r2SCAN+D4, from the optical spectrum run on rhombohedral Y4BiTe3 [R-3m, rhombohedral] finished: Drude plasma frequency = 4.47 eV
r2SCAN+rVV10, from the optical spectrum run on tetragonal TiTaMo [I4mm, tetragonal] finished: Drude plasma frequency = 5.46 eV
r2SCAN, from the optical spectrum run on orthorhombic CaZn [Cmcm, orthorhombic] finished: Drude plasma frequency = 5.12 eV
r2SCAN, from the optical spectrum run on tetragonal Zr3Ge [P4_2/n, tetragonal] finished: Drude plasma frequency = 1.53 eV